{"compound": "rhombohedral Ag5In", "space_group": "R32", "method": "DFT (r2SCAN)", "unit-cell parameter a [Å]": 5.089, "c [Å]": 14.41, "theoretical density [g/cm^3]": 10.08, "mean nearest-neighbor separation [Å]": 2.934}
{"compound": "SnPb5S2Se4", "space_group": "C2/m", "method": "hybrid DFT (HSE06)", "remark": "doubtful: it includes the strain energy of another functional's geometry", "Pb3SSe2–Sn3SSe2 mixing energy (Immm endmembers as reference) [meV per atom]": 8.344}
{"compound": "orthorhombic NbRuIrCo", "space_group": "Pmmm", "method": "SCAN", "V/N [Å³ per atom]": 13.6}
{"compound": "hexagonal SrZnGa", "space_group": "P63/mmc", "method": "DFT (PBEsol)", "compression modulus [GPa]": 38}
{"compound": "rhombohedral Na2YAgI6", "space_group": "R3", "method": "DFT (PBEsol)", "E_f [eV/atom]": -1.27}
{"compound": "PbZn3Hg2S5Se", "space_group": "Cm", "method": "PET-MAD-S 1.6 (machine-learned potential)", "V/N [Å³ per atom]": 23.7}
{"compound": "rhombohedral K2TlAsCl6", "space_group": "R3", "method": "MACE-MPA-0 (machine-learned potential)", "second-order elastic constant C44 [GPa]": 6.55, "Poisson's ratio (Hill)": 0.311, "longitudinal wave velocity of the polycrystalline aggregate [km s⁻¹]": 2.628, "polycrystalline shear wave velocity [km s⁻¹]": 1.377, "Debye temperature Θ_D from the average sound velocity [K]": 142.6}
{"compound": "tetragonal WGe2", "space_group": "I4/mmm", "method": "DFT (PBEsol)", "remark": "without LO-TO splitting", "ω_max(Γ) [cm^-1]": 269}